First-principles data

| compound | symmetry | case | theory | remark | substitution energy E_sub [eV] |
|---|---|---|---|---|---|
| lanthanum chromium copper oxide LaCr4Cu3O12 | Im-3 | O-site B (B_O), substituted fraction x = 1/24 | DFT-r2SCAN | doubtful | 4.86 |
| actinium vanadium aluminum oxide Ac2VAlO6 | Fm-3m | Al-site Pb (Pb_Al), substituted fraction x = 1/4 | DFT-r2SCAN | - | 9.61 |
| molybdenum mononitride | P31c | Mo-site Cu (Cu_Mo) (site 1 of 2), substituted fraction x = 1/16 | DFT-PBEsol | - | 2.52 |
| FrAu3Se2 | P-3m1 | I substituting for Se, 1 in 12 | r²SCAN+SOC | doubtful: it includes the strain energy of another functional's geometry | 1.22 |
| silver aluminum sulfide | P3m1 | Al-site Hg (Hg_Al), substituted fraction x = 1/9 | DFT-HSE06 | doubtful: it includes the strain energy of another functional's geometry | 4.45 |
| Hf6CN | P-31c | Hf-site Pb (Pb_Hf), substituted fraction x = 1/24 | DFT-PBEsol | - | 1.95 |
| Sc2S | P63mc | N substituting for S, 1 in 8 | GAM | doubtful: it includes the strain energy of another functional's geometry | 0.64 |
| magnesium cadmium zinc telluride Mg3Cd2ZnTe6 | P-4m2 | Te-site Sb (Sb_Te) (site 2 of 3), substituted fraction x = 1/24 | DFT-PBEsol | - | 1.88 |
| Ca4Ag2ZnGa intermetallic | R-3m | Ag-site Li (Li_Ag), substituted fraction x = 1/8 | DFT-HSE06 | - | 0.35 |
| ZnMnSiO5 | P-1 | Mn-site Re (Re_Mn) (site 1 of 2), substituted fraction x = 1/4 | DFT-HSE06 | not the ground state; doubtful: it includes the strain energy of another functional's geometry | -0.13 |
| ReSeTe | - | Se-site As (As_Se) (site 1 of 2) in a sheet, substituted fraction x = 1/12 | SCAN+rVV10 | doubtful: it includes the strain energy of another functional's geometry | 0.94 |
| α-Cu3V2O8 | P-1 | Mn substituting for Cu (4-fold site), 1 in 6 | DFT-PBEsol | - | -2.35 |
| NbW2MoS8 | Imm2 | Bi substituting for W, 1 in 4 | PET-OMat-S (machine-learned potential) | doubtful: it includes the strain energy of another functional's geometry | 5.57 |
| GaAlN2 | R3m | C substituting for N (next to 1 Al and 3 Ga), 1 in 16 | DFT-HSE06 | - | 4.30 |
| CrPt6Ga intermetallic | P4/mmm | Ga-site Sn (Sn_Ga), substituted fraction x = 1/4 | DFT-PBEsol | - | 0.39 |
| ZrGa2-type TiAl2 | - | Al-site Sb (Sb_Al) (site 1 of 3), substituted fraction x = 1/24 | DFT-HSE06 | - | 1.02 |
| TbNiBC | P4/nmm | Pd substituting for Ni, 1 in 8 | DFT-r2SCAN | doubtful: it includes the strain energy of another functional's geometry | -0.01 |
| Al3PAsSb | P3m1 | As-site Se (Se_As) (site 1 of 2), substituted fraction x = 1/8 | PET-OMAD-S (machine-learned potential) | - | -0.30 |
| magnesium mercury zinc sulfide MgHg2Zn5S8 | P3m1 | Zn-site Sb (Sb_Zn) (site 4 of 5), substituted fraction x = 1/15 | DFT (LDA) | doubtful: it includes the strain energy of another functional's geometry | 3.00 |
| calcium yttrium sulfide Ca5Y3S8 | R-3m | Ca-site Pb (Pb_Ca) (site 1 of 3), substituted fraction x = 1/10 | DFT-HSE06 | - | 4.10 |
| Cd3HgZn2S6 | P3m1 | Te substituting for S (site 5 of 6), 1 in 18 | DFT-HSE06 | doubtful: it includes the strain energy of another functional's geometry | 0.31 |
| scandium gallium oxide Sc3GaO6 | R-3 | Sc-site Cd (Cd_Sc), substituted fraction x = 1/12 | TM | doubtful: it includes the strain energy of another functional's geometry | 7.95 |
| La4SnAsS2 | P2/m | Pb substituting for As, 1 in 4 | DFT-PBEsol | - | 2.28 |
| Heusler ZrAu2In | Fm-3m | Au-site Zn (Zn_Au), substituted fraction x = 1/16 | DFT-r2SCAN | doubtful | 0.95 |
| indium gallium arsenide In5GaAs6 | P3m1 | As-site N (N_As) (site 6 of 6), substituted fraction x = 1/18 | r²SCAN+D3(BJ)-ATM | - | 1.19 |
| In6PAs2Sb3 | P3m1 | N substituting for P, 1 in 4 | DFT-r2SCAN | - | 2.21 |
| Sr5Sn3 intermetallic | Fmmm | Sn-site As (As_Sn) (8-fold site), substituted fraction x = 1/12 | DFT-r2SCAN | - | -0.74 |
| cadmium zinc selenide CdZn2Se3 | I-4m2 | Cd-site Ag (Ag_Cd), substituted fraction x = 1/5 | DFT-r2SCAN | - | 1.95 |
| SnSb2Te4 | R-3m | Na substituting for Sn, 1 in 4 | SevenNet-l3i5 (machine-learned potential) | doubtful: it includes the strain energy of another functional's geometry | -0.92 |
| ZrPt5As | P4/mmm | Sn substituting for As, 1 in 4 | rVV10 | doubtful: it includes the strain energy of another functional's geometry | -0.58 |
| magnesium indium aluminum selenide MgInAlSe4 | I-4 | Al-site Ge (Ge_Al), substituted fraction x = 1/8 | DFT-PBEsol | - | 2.36 |
| Cu3N | Pm-3m | Ti substituting for Cu, 1 in 24 | r²SCAN+rVV10 | doubtful | -0.39 |